formula & space group & case & functional & remark & net spin moment of the cell [μB] & largest spin moment on one atom [μB] \\
\hline
Co2NiCu3Al6 & Cm & Pd substituting for Cu (site 2 of 3), 1 in 9 & HSE06 hybrid DFT & doubtful & 7.546 & 1.533 \\